wurtzite BeO (P63mc), Cr on Be's site, charge -1, 5 unpaired electrons
functional: r²SCAN
on-site spring constant k_min of chromium in the most compliant direction: 12.4 eV/Å²
middle eigenvalue of the on-site force-constant matrix of Cr: 12.4 eV/Å²
Cr self-force constant along the stiffest principal axis: 17.2 eV/Å²

zinc-blende BP, Cr_{B} center, uncharged, 3 unpaired e⁻
functional: GGA-PBEsol
remark: rough, as its electronic state depends on the k-points; sensitive to a small gap between the defect's levels
on-site spring constant k_min of chromium in the most compliant direction: 15.8 eV/Å²
middle eigenvalue of the on-site force-constant matrix of Cr: 15.8 eV/Å²
Cr self-force constant along the stiffest principal axis: 22.0 eV/Å²